Simulation summary

Q: What does r2SCAN on r2SCAN+rVV10 geometries give for one Ar atom in Si₅₂N₅₆H₁₆ model of Si-rich a-SiN:H with 13% hydrogen content (at one cell's bottleneck, in a ring of 8 Si and 5 N atoms, centred 1.39 Å from the nearest atom of the undisturbed glass, closest contact Ar to H 2.13 Å) (remark: not checked against measurements; the glass is a bond-switching model)?
A: The permeation activation energy EP (maximum along the most favorable pathway through the glass, measured from the free gas) is 3.59 eV and the ETS − E_min for diffusion (TS: highest point of the easiest path through the glass, min: lowest-energy site) is 3.34 eV.

Q: What does r2SCAN+rVV10 give for one H2 molecule in WO₃ (amorphous) (at one supercell's bottleneck, with a closest H–O contact of 3.09 Å and its centre 3.45 Å from the nearest atom of the empty host) (remark: not checked against measurements; a learned potential made the glass; its cells are open ones, with large voids; the top is approximate, as no saddle converged)?
A: The permeation activation energy EP (maximum along the most favorable pathway through the glass, measured from the free gas) is -0.03 eV, the ETS − E_min for diffusion (TS: highest point of the easiest path through the glass, min: lowest-energy site) is 0.12 eV and the ZPVE contribution to the permeation energy barrier is 0.03 eV.

Task: estimate the PBE0-D3(BJ) on r2SCAN+rVV10 geometries result for one CO2 molecule in TiSi₂O₆ (amorphous) (remark: not checked against measurements; a learned potential made the glass; for the intact gas, which may also react with the glass; in some cells counted from a lower form of the glass).
Answer: overall permeation barrier along the optimal minimum-energy path (MEP) through the glass, referenced to the isolated gas species (5-cell median) 1.03 eV and median diffusion activation energy ED (5 cells, maximum along the most favourable pathway through the glass, measured from the most stable site) 1.50 eV

Task: estimate the r2SCAN on r2SCAN+rVV10 geometries result for one HF molecule in borosilicate glass with a 4:15 molar ratio of boron to silicon (model composition Si₃₀B₈O₇₂) (at one cell's bottleneck, in a ring of 8 Si and 8 O atoms, centred 1.85 Å from the nearest atom of the undisturbed glass, closest contact H to O 1.63 Å) (remark: not checked against measurements; the glass is a bond-switching model).
Answer: permeation activation energy EP (maximum along the most favorable pathway through the glass, measured from the free gas) 0.08 eV and ETS − E_min for diffusion (TS: highest point of the easiest path through the glass, min: lowest-energy site) 0.52 eV